First-principles data

r2SCAN on HSE06 geometries run on α-quartz silica, Ir interstitial, charge +1, spin 1, about C2 symmetry, nucleus: O with 2 Si at 1.62 to 1.64 Å, 2.58 Å from the atom with the most spin, mean of 2 alike (remark: in a test radical the isotropic part was over 25% off the all-electron value) finished: isotropic ¹⁷O hyperfine coupling a = -30.6 MHz, axial ¹⁷O hyperfine coupling b (A∥ = a + 2b) = -4.06 MHz
LAK ΔSCF on r2SCAN geometries run on a-InGaZnO4 cooled at a rate of 270 × 10¹² K/s, O atom (neighbours Zn at 1.93 Å (which has 4 O), Zn at 2.05 Å (4 O), In at 2.18 Å (6 O), In at 2.39 Å (6 O); 2.59 Å from the defect) at an O vacancy (charge 0; the missing O was bonded to 1 In, 1 Ga and 2 Zn; nearest metals Ga at 1.5 Å, Zn at 1.8 Å, In at 2.3 Å, Zn at 2.6 Å and Ga at 3.4 Å) (remark: not checked against measurements; a learned potential made the glass; the structure isn't a minimum in HSE06; includes a lasting rearrangement of the glass) finished: core-level O 1s binding-energy shift (relative to its element's mean in the defect-free film) = -0.39 eV
HSE run on Si dangling bond (backed by three N) near the interface of SiO2 on Si3N4 (model 2), distance from interface 1 into the amorphous Si3N4: 2.3 Å (remark: one site in one model; shallow levels aren't counted) finished: stable charge with the Fermi level at the VBM of amorphous Si3N4 = 1 e, stable charge with the Fermi level at the CBM of amorphous Si3N4 = -1 e
LAK on r2SCAN geometries run on amorphous gallium zinc oxide with an atomic Ga:Zn ratio of 5:1, Ga atom (bonded to 4 O; 3.49 Å from the defect) at an O vacancy (charge +2; the missing O was bonded to 1 Ga and 2 Zn; nearest metals Ga at 2.3 Å, Zn at 2.9 Å, Ga at 2.9 Å, Zn at 2.9 Å and Ga at 3.3 Å) (remark: such values missed their lab check; a learned potential made the glass) finished: quadrupole coupling C_Q of ⁷¹Ga = 13.0 MHz
HSE06 (relaxed in HSE06) run on nitrogen substituting for oxygen in amorphous indium gallium zinc oxide (In:Ga:Zn = 5:1:6), O site, original bond lengths Zn–O 2.02 Å, In–O 2.14 Å, Zn–O 2.24 Å, In–O 2.36 Å, E_F at the CBM, referenced to ½N2 and ½O2 (remark: a learned potential made the glass; not checked against measurements, and a related check on crystals missed; one site in one model) finished: formation energy (charge +1) = 4.65 eV, formation energy (charge 0) = 4.65 eV, formation energy (charge -1) = 4.12 eV
r2SCAN+rVV10//rev-vdW-DF2 run on the reaction SiHF3* → SiF3* + H* on Si-terminated C54-TiSi2(111) (remark: the same calculation in rev-vdW-DF2 missed its lab check; DFT didn't follow the whole path) finished: energy of the transition state relative to the gas-phase reactant = 0.00 eV
transition-state theory on optB88-vdW//r2SCAN+rVV10 run on bare Ru(0001) surface, RuO4 adsorbed on a full inhibitor layer of butanal (bound by butanal → C4H7O* + ½ H2; 3.8 per nm²), surface cell area 1.57 nm² (remark: not checked against measurements; it binds more strongly between the inhibitors; the adsorbed precursor is ionized, so this holds only at about one per cell; with estimated vibrations) finished: Arrhenius activation energy of molecular desorption (250 °C) = 0.98 eV, log10 of the rate constant of molecular desorption in s⁻¹ (150 °C) = 3.7, log10 of the rate constant of molecular desorption in s⁻¹ (250 °C) = 6.0, log10 of the rate constant of molecular desorption in s⁻¹ (350 °C) = 7.5
DD-PBE0 on HSE06 geometries run on α-gallium nitride, Zn substituting for Ga, charge 0, spin 1/2, about Cs symmetry, nucleus: Ga with 4 N at 1.93 to 1.95 Å, 1.94 Å from the atom with the most spin, mean of 2 alike finished: quadrupole coupling eQVzz/h of ⁶⁹Ga = 7.95 MHz, net spin on the atom (in its Voronoi cell) = -0.004 electrons
r²SCAN run on cubic Y2O3 (Ia-3), N on O's site next to interstitial H, in its lowest form at each charge (remark: not checked against measurements) finished: relaxation volume (charge 0) = 3.6 Å³, slope of the formation energy with tensile biaxial strain in the (001) plane (charge 0, minimum over orientations) = -49 meV/%, slope of the formation energy with tensile biaxial strain in the (001) plane (charge 0, maximum over orientations) = -11 meV/%, slope of the formation energy with tensile strain under uniaxial stress along [110] (charge 0, minimum over orientations) = -41 meV/%, slope of the formation energy with tensile strain under uniaxial stress along [110] (charge 0, maximum over orientations) = 8 meV/%
PBE0-D3(BJ) run on gaseous Zn(nBu)Cl finished: dipole moment = 2.92 D, HOMO energy = -7.94 eV, calculated HOMO-LUMO gap = 7.32 eV, zero-point energy = 322.9 kJ/mol, standard entropy at 298 K = 393 J/(mol K), harmonic wavenumber of the strongest infrared band = 3017 cm-1
scalar-relativistic Hartree-Fock run on pair of neutral Sn and Lu atoms in vacuum, spin-polarized (unrestricted), lowest state found (remark: unlike r2SCAN's) finished: net number of unpaired spins (0.6 Å apart) = 5, net number of unpaired spins (0.7 Å apart) = 5, net number of unpaired spins (1.1 Å apart) = 5, net number of unpaired spins (1.2 Å apart) = 3, net number of unpaired spins (2.4 Å apart) = 3
ωB97M(2) with measured sublimation enthalpies and rev-vdW-DF2's formation energy of the solid run on the reaction Rh(Me-amd)(CO)2(g) + [Al(CH3)2Cl]2(g) + 2 H2(g) → RhAl(s) + Al(Me-amd)Cl2(g) + 2 CO(g) + 4 CH4(g), Me-amd: N,N'-dimethylacetamidinate (remark: the same calculation in ωB97M-V missed its lab check) finished: reaction enthalpy at 298 K = -4.13 eV
rev-vdW-DF2 run on Pt_n cluster (n = 3) on a 4H-SiC(0001) slab with all top Si atoms singly H-terminated, most stable structure found, including reactions with the surface (remark: the same calculation in r2SCAN+rVV10 missed its lab check; it reacts with the surface, and a lower structure may well be missing; the program warned about an electronic state) finished: binding energy per atom against free atoms (positive if bound) = 4.97 eV
ωB97M-V//ωB97X-D3(BJ) run on the gas-phase protolysis NbF5 + H2O2 → Nb(OOH)F4 + HF finished: Eckart tunneling factor at the highest transition state (100 °C) = 1.2, Eckart tunneling factor at the highest transition state (200 °C) = 1.1, Eckart tunneling factor at the highest transition state (300 °C) = 1.1, Eckart tunneling factor at the highest transition state (400 °C) = 1.1
PBEsol on HSE06 geometries run on m-hafnia, N–Si defect pair (N_i–Si_Hf), charge 0, spin 1/2, about C1 symmetry, nucleus: Si with 4 O at 1.68 to 1.85 Å and 1 N at 1.87 Å, part of the defect, 1.87 Å from the atom with the most spin (remark: this charge is never the stable one) finished: net spin on the atom (in its Voronoi cell) = -0.001 electrons
r2SCAN + T-matrix and Boltzmann transport run on diamond (carbon), Se at a substitutional site, neutral charge state (remark: this method missed its lab check; rough, as it's largely extrapolated to long waves) finished: lattice thermal conductivity at 300 K (1e21 defects/cm³) = 95.3 W/(m K)
GGA-PBEsol run on fcc Ir (Fm-3m), Ta migration by the vacancy mechanism, path: the lowest for long-range travel, on Ir's site, paired with a vacancy of Ir finished: migration barrier = 2.72 eV
scalar-relativistic r2SCAN run on pair of neutral Mg and Pt atoms in vacuum, lowest-energy state found, μ > 0 for Pt(δ+) polarity finished: dipole moment (2 Å apart) = -3.67 D, dipole moment (2.2 Å apart) = -3.24 D
RPBE//r2SCAN+rVV10 run on bare Mo(110) surface, full inhibitor layer of butyl(dimethylamino)dimethylsilane (bound by SiMe2(nBu)(NMe2) → SiC8H20N* + ½ H2), inhibitor coverage 2.0 nm⁻² (molecules), 1.54 nm² cell (remark: r2SCAN+rVV10 missed its lab check on layers' densities and losses) finished: mean reaction energy per molecule = 1.03 eV, reaction energy of putting back the most weakly held molecule = 1.70 eV
DFT-LDA run on antiparallel ZrSe2 bilayer undergoing an interlayer translation from the AbC AcB to the AbC BaC registry, anion sites in capitals, lowest plane first, at a biaxial strain of -2% (remark: not checked against measurements; rough, as the gap is nearly or fully closed; the LDA lacks long-range dispersion) finished: interlayer binding energy = 13.40 meV/Å²
PBE0-D3(BJ) run on gaseous [GaH2(OiPr)]2 finished: dipole moment = 0.01 D, HOMO energy = -7.48 eV, calculated HOMO-LUMO gap = 7.22 eV, zero-point energy = 594.9 kJ/mol, standard entropy at 298 K = 506 J/(mol K), harmonic wavenumber of the strongest infrared band = 1988 cm-1
ωB97X-D3(BJ) run on the reactant complex of the gas-phase protolysis TiI4 + H2O2 → Ti(OOH)I3 + HI, singlet finished: H-I distance (bond that the reaction forms) = 2.57 Å, H-I Mayer bond order (bond that the reaction forms) = 0.09
rev-vdW-DF2 run on single aluminum adatom on the clean (001) face of tetragonal W2N isostructural with β-Mo2N (remark: the surface is metastable, as it has a lower form) finished: distance to the nearest N atom (at the easiest hop's saddle) = 2.49 Å, height above the clean surface's outermost atom (at the easiest hop's saddle) = 1.82 Å, Bader charge (at the easiest hop's saddle) = 0.65 e, magnitude of its Hirshfeld spin moment (at the easiest hop's saddle) = 0.00 μB
PBEsol on r2SCAN geometries run on bare Si(100), with buckled dimers (p(2×2)), recoil ejection of Si from the surface, kick 50° from the outward normal at a random open azimuth to the Si atom, which has 3 Si-Si bonds to the surface and is outermost, 1.18 nm² cell at 0 K (remark: the same calculation in r2SCAN missed its lab check on differences between elements' cohesive energies) finished: frozen-atom removal energy (to take neutral Si far away with every atom frozen) = 6.44 eV
RPBE on r2SCAN geometries run on free monolayer of h-BN, one impact of a neutral 75 eV Ar atom, incident along the normal, aimed at a point 0.1 Å from the highest B atom, on a line that passes 0.10 Å from B at the top and 1.38 Å from N at the top, slab at 0 K, at the moment of the greatest force on the projectile (remark: not checked against measurements; one trajectory, not a mean) finished: potential energy (relative to the slab at rest and the projectile far away) = 30.38 eV
rev-vdW-DF2 run on reaction cyclo[CCCHCHCH]* → CHCHCHCC* on Ni/Si-terminated NiSi(111) precovered with 13.0 Si per nm², supercell area of 1.16 nm² (remark: not checked against measurements) finished: reaction energy (each species adsorbed separately) = 1.07 eV
r2SCAN+rVV10 run on free-standing (112) slab of tetragonal (P42/nmc) ZrO2 with 8 cation layers, indexing cell 3.6 Å × 3.6 Å × 5.2 Å, HF uptake of 3 per 37 Å² per side (remark: not checked against measurements; it may have no barrier to the lower form; only metastable) finished: spacing between cation layers 1 and 2 (counted from the surface, mean of both faces) = 1.727 Å, spacing between cation layers 2 and 3 (counted from the surface, mean of both faces) = 1.926 Å, spacing between cation layers 3 and 4 (counted from the surface, mean of both faces) = 1.784 Å, spacing between cation layers 4 and 5 (counted from the surface, mean of both faces) = 1.863 Å
transition-state theory on rev-vdW-DF2//r2SCAN+rVV10 run on amorphous Si3N4 with 4.3×10¹⁴ cm⁻² NH2 and 4.3×10¹⁴ cm⁻² NH, MoCl5 adsorbed on a full inhibitor layer of acetic acid (bound by AcOH + NH2* → C2H3O2* + NH3; 4.3 per nm²), less one molecule per cell,, surface cell area 1.16 nm² (remark: not checked against measurements; one patch of a glass that a learned potential made; the slab has a lower form; with estimated vibrations) finished: Arrhenius activation energy of molecular desorption (400 °C) = 1.09 eV, log10 of the rate constant of molecular desorption in s⁻¹ (250 °C) = 8.5, log10 of the rate constant of molecular desorption in s⁻¹ (400 °C) = 10.9, log10 of the rate constant of molecular desorption in s⁻¹ (550 °C) = 12.4
rev-vdW-DF2 run on single Ni dopant replacing a host atom 2.3 Å under the Pd(111) surface (remark: magnetic, but relaxed without spin) finished: height of Ni above the clean surface's top atoms = -2.29 Å, displacement of Ni from the lattice site = 0.03 Å, distance from Ni to the nearest Pd = 2.70 Å, Bader charge of Ni = 0.30 e, largest displacement of a host atom = 0.08 Å
r2SCAN+rVV10 run on amorphous WO3 with 4.1 OH per nm² (a model of tungsten's native oxide), reaction [C5H13O2Si]* + Ru(tmm)(CO)3 → [C5H13O2Si]Ru(tmm)(CO)2* + CO (Ru(tmm)(CO)3 = tricarbonyl(trimethylenemethane)ruthenium) at a full inhibitor layer of trimethoxy(propyl)silane (bound by Si(nPr)(OMe)3 + H* → SiC5H13O2* + CH4O; 2.0 per nm²), less one molecule per cell,, 1.46 nm² cell (remark: not checked against measurements; one patch of a glass that a learned potential made) finished: reaction energy (from the separated reactants to the adsorbed products) = 0.80 eV, reaction energy (from the separated reactants to the separated products) = 1.03 eV
ωB97M-V//ωB97X-D3(BJ) run on IrF4 + F channel of gas-phase IrF5 dissociation (remark: not checked against measurements; includes a large, rough spin-orbit shift) finished: bond dissociation energy at 0 K = 1.88 eV
r²SCAN run on B1 magnesium oxide, S substituting for O, N↑ − N↓ equivalent to 1 μB at q = +1 and 0 μB at q = 0 (remark: this method missed its lab check) finished: transition level above valence band (+1/0) = 0.11 eV, transition level below conduction band (+1/0) = 5.58 eV